BaSrPb (#129), on the lattice of BaCaPb by PET-OMat-S (machine-learned potential) → bulk modulus 28 GPa
Ba2TiSnO6 (Fm-3m) by SevenNet-l3i5 (machine-learned potential) → volume 13.9 Å³ per atom
Zr3VCN3 (#123) by PBEsol (remark: not the ground state) → net moment 0.14 μB per atom
MgSn3O4 (#99) by GW (G0W0@r2SCAN) → calculated band gap 0.97 eV